{"compound": "Cu", "space_group": "Fm-3m", "system": "brittle cleavage along a (111) sheet of Ag solutes occupying Cu lattice sites, 2.01 Ag atoms/nm² (1 per 9 primitive surface cells), charge-neutral supercell, cleaved between atomic layers 2.06 Å apart", "method": "r2SCAN+rVV10 on r2SCAN geometries", "remark": "the same calculation in r2SCAN missed its lab check", "change in relaxed cleavage energy per silver atom (energy of segregation from the crystal to the cleaved surface, negative means embrittlement) [eV]": -0.56, "relative change in relaxed cleavage energy compared with the pristine crystal [%]": -4.9}